r2SCAN meta-GGA run on PtPbSb (space group P2/m) finished: crystal density = 11.55 g/cm³, energy above the convex hull of competing phases = 16 meV per atom, cohesive energy per atom = 4.05 eV atom⁻¹, density of states at the Fermi energy = 0.44 per eV per atom
r2SCAN meta-GGA run on Tb6FeBi2 (space group P-62m) (remark: 4f moments left out; the magnetic order is undecided) finished: highest magnetic moment on any atom = 2.71 μ_B, J_s = 0.00 T, unsigned degree of spin polarisation at E_F = 0.00 %, E(lowest non-FM order) − E(FM) = -4 meV per magnetic atom
r2SCAN meta-GGA run on AcAu2Cd4 (space group I4/mmm), (110) face finished: surface energy γ = 0.60 J m-2
r2SCAN+rVV10 run on Mg8Al (space group C2/m) finished: crystal density = 1.89 g/cm³, energy above the convex hull of competing phases = 19 meV per atom, cohesive energy per atom = 2.02 eV atom⁻¹, density of states at the Fermi energy = 0.39 per eV per atom
r2SCAN meta-GGA run on Ag2ZrTeO6 (space group R-3) finished: K_0 = 177 GPa
the study of doping limits (r2SCAN, against HSE06's band edges) run on Ag2SnTe2S (space group Cmc21) finished: Fermi-level limit for hole doping, measured upward from the top of the valence band = -0.05 eV
r2SCAN meta-GGA run on Mg2HgS3 (space group Cmc21) finished: K_0 = 59 GPa
r2SCAN+rVV10 run on Rb2MgBr4 (space group I4/mmm) finished: volume = 33.4 Å³/atom